Calculated properties

r²SCAN predicts that a Ga atom (neighbours O at 1.85, 1.88, 1.89, 2.07 and 2.10 Å; nearest metal Ga at 3.08 Å; 4.73 Å from the defect) at an O vacancy (charge +1; the missing O was bonded to 1 In and 2 Ga; nearest metals Ga at 1.8 Å, Ga at 1.9 Å, In at 2.7 Å, Zn at 3.4 Å and In at 3.5 Å) in amorphous In-Ga-Zn oxide (In:Ga:Zn = 1:3:2) (remark: a learned potential made the glass; this form is never the stable one in HSE06) has a s-orbital spin population in the atom's PAW sphere of 0.003 electrons, a p spin population ρp inside the atom's PAW sphere of 0.005 electrons and a d component of the site-projected spin magnetisation (PAW sphere) of 0.002 electrons.

r²SCAN gives an O atom (bonded to 2 Ga and 1 Zn; 3.33 Å from the defect) at an O vacancy holding one H (charge -1; as H on metal; the missing O was bonded to 1 Ga and 3 Zn; nearest metals Zn at 2.0 Å, Ga at 2.2 Å, Zn at 2.5 Å, Zn at 2.5 Å and Zn at 2.7 Å) in amorphous InGaZnO₄ with a low mass density of 5.53 g cm⁻³ (remark: such values missed their lab check; a learned potential made the glass; it may ionize in a larger cell; metals trap two of the electrons, and in HSE06 such forms are almost never as stable as charge +1) a NQCC C_Q for ¹⁷O of 5.51 MHz and an asymmetry parameter of the nuclear quadrupole interaction of 0.33.

r2SCAN-D4//ωB97X-D3(BJ) gives the reaction TeH(CF₃)(g) + e⁻ → TeH⁻(g) + CF₃(g) (remark: not checked against measurements) a 0 K thermochemical limit for the reaction of 0.03 eV.

PBEsol on r2SCAN+rVV10 geometries predicts that a Pca2_1 ZrO₂ (111) slab in vacuum (5 cation layers) (polar axis c, with 1 × (NH2⁻ added on the positive face and H⁺ added on the negative face) per 46 Å² cell) (remark: not checked against measurements) has a γ_surf (mean of both faces, relative to the crystal and free NH3 at 0 K) of 1.0 J/m², an excess energy over the bulk monoclinic (P21/c) polymorph and free NH₃ molecules at 0 K of 339.4 meV per cation, a parent-crystal ΔE vs. bulk monoclinic (P21/c) of 52.3 meV per cation and a reaction energy relative to the bare film per pair of charges added to the surfaces, with uptake of NH₃ (negative if favorable) of -1.633 eV.